DFT results

Task: estimate the r2SCAN result for Sr2Ca3Pd2 (space group C2/m).
Answer: C46 -1.7 GPa

Task: estimate the r2SCAN+U+rVV10 result for HgInVCl6 (space group C2).
Answer: unsigned quadrupole coupling constant (QCC) of V 8.55 MHz and highest pure quadrupole resonance frequency of vanadium 1.69 MHz

Q: What does r2SCAN give for Sr2RhTeO6 (space group C2/m)?
A: The ⟨q_Bader⟩(Sr) is 1.62 e, the ⟨q_Bader⟩(Rh) is 0.93 e, the ⟨q_Bader⟩(Te) is 3.32 e and the ⟨q_Bader⟩(O) is -1.25 e.

Q: What does r2SCAN give for BaPt4Ga6 (space group P-6m2)?
A: The imaginary part of the interband dielectric function at 0.5 eV is 94, the imaginary part of the interband dielectric function at 0.75 eV is 79, the imaginary part of the interband dielectric function at 1 eV is 51, the imaginary part of the interband dielectric function at 1.25 eV is 33, the imaginary part of the interband dielectric function at 1.5 eV is 21 and the imaginary part of the interband dielectric function at 2 eV is 15.

Task: estimate the r2SCAN result for Y6P5F (space group C2/m).
Answer: volume 22.0 Å³/atom

Q: What does r2SCAN+rVV10 give for Y4SiI5 (space group C2/m)?
A: The hyperbolic bandwidth is 0.85 eV and the avg. Im ε_inter for λ from 800 to 2500 nm is 2.6.

Q: What does r2SCAN+rVV10 give for K2Ag2GeSe4 (space group Fddd)?
A: The effective mass of electrons is 0.24 m_0.

Q: What does r2SCAN give for Y3Ge4 (space group Cmcm)?
A: The bulk modulus K is 80 GPa.